* BaAgAu (P-6m2): DFT-r2SCAN real part of the relative permittivity at 633 nm -6.4, ε2 at 633 nm 16
* Ir3MnZr4 (I4/mmm): DFT-r2SCAN wavelength of the reflectance dip 410 nm, R at the reflectance dip 39 %
* Rh6Sn4B (P63/mmc): DFT-r2SCAN interband contribution to ε2 at 0.5 eV 18, interband contribution to ε2 at 0.75 eV 30, interband contribution to ε2 at 1 eV 31, interband contribution to ε2 at 1.25 eV 42, interband contribution to ε2 at 1.5 eV 37, interband contribution to ε2 at 2 eV 26
* Pt3MgBa2Ge4 (P-4m2): DFT-r2SCAN DOS at EF 0.48 per eV per atom
* KHC3O2 (P21/c): DFT-r2SCAN stiffness coefficient c44 18.4 GPa, stiffness coefficient c55 7.1 GPa, stiffness coefficient c66 9.7 GPa, stiffness coefficient c15 0.8 GPa, stiffness coefficient c25 -1.1 GPa, stiffness coefficient c35 0.0 GPa
* Al5ZnCo6 (Cmmm): DFT-r2SCAN ΔEf -0.4 eV atom⁻¹
* Sr5Tl3 (I4/mcm): DFT-r2SCAN 4d-projected local density of states at the Fermi level per eV per strontium atom 0.42, 6s-projected local density of states at the Fermi level per eV per thallium atom 0.009, 6p-projected local density of states at the Fermi level per eV per thallium atom 0.82
* C10H6ClNO2 (P21/c): r2SCAN+rVV10 volume 11 Å3/atom